According to rVV10, MoBr6 in P-31m (external pressure of 4.5 GPa) (remark: without LO-TO splitting) has an ω_max(Γ) of 238 1/cm. At the PBEsol level, Ruddlesden-Popper Ba2SnO4 (+1.6% (001) biaxial strain) (remark: without LO-TO splitting) shows an ω_max(Γ) of 544 1/cm.